Calculated properties

Br-precovered Mo(110) (6.2 Br per nm²) with adsorbed SiH3, surface cell area 1.12 nm² by r2SCAN+rVV10//rev-vdW-DF2 (remark: the same calculation in rev-vdW-DF2 missed its lab check on clean surfaces; an adsorbed state may be short-lived) => formation energy relative to SiH4(g) and H2(g) -1.60 eV, E_ads − E_ads(clean surface), positive if weaker 0.76 eV
CH2C(CH2)CO adsorbed on Ru(0001) by r2SCAN+rVV10//rev-vdW-DF2 (remark: the same calculation in rev-vdW-DF2 missed its lab check) => E_form (ref. CH4(g), H2O(g), H2(g)) 3.69 eV